DFT results

[optB88-vdW] monoclinic Pt6Y2P [C2/m, No. 12], neutral interstitial Pt (Pt_i), 36-atom supercell: density of states within about 0.4 eV of the Fermi level = 0.398 states/eV per atom
[PET-OMat-S (machine-learned potential)] orthorhombic Pd5Co [Cmmm, No. 65]: shear modulus (Hill average) = 57.28 GPa, Young's modulus (Hill average) = 153.0 GPa, Poisson's ratio (Hill average) = 0.336, longitudinal speed of sound in a polycrystal = 4.565 km/s, transverse speed of sound in a polycrystal = 2.269 km/s, elastic Debye temperature = 309.5 K